Computed values

crystal  system  theory  remark  baseline mean ICOHP per surviving Si–N back bond, prior to modification, surface Si that goes on to bond 1 added Cl [eV]  avg. ICOHP (Si–N back bonds, intact), after modification, surface Si bound to 1 added Cl [eV]
a rearranged form of bare β-Si3N4(0001), after adsorbing 4.0 Cl per nm²  1.50 nm² cell  r2SCAN+rVV10  a rebuilt layer, which a real surface needn't reach; from a provisional projection  -8.48  -7.96